Simulation summary

A surface Ru atom (bonded to O and 9 Ru, and to Br of the adsorbate; 1.2 Å below the adsorbate-free surface's top heavy atom; one of 3 alike) beside intact adsorbed HfBr4 on (0001) face of ruthenium with 25% of its hcp hollows filled by oxygen in a 2×2 superstructure (surface concentration Γ = 0.99 nm⁻²) was studied in PBEsol ΔSCF on r2SCAN+rVV10 geometries (remark: its lab check passed, but had no case like this; partly dissociated, with a bond stretched by over 18%; a bond of the surface opens), where its EB(Ru 3d5/2) (EF = 0, calibrated to one experimental line) equals 280.08 eV and its Ru 3d5/2 binding energy shift relative to the substrate peak equals 0.08 eV. Within r2SCAN ΔSCF on r2SCAN+rVV10 geometries, a surface Ru atom (bonded to 6 Al and 4 Ru, and to Cl of the adsorbate; 0.1 Å above the adsorbate-free surface's top heavy atom; one of 2 alike) beside intact adsorbed SiMe2Cl2 on pristine RuAl (110) facet (surface concentration Γ = 1.00 nm⁻²) (remark: its lab check passed, but had no case like this; its calibration, in a metal, may not carry over; at best metastable, as a reacted form is lower) is found to have an EB(Ru 3d5/2) (EF = 0, calibrated to one experimental line) of 278.66 eV.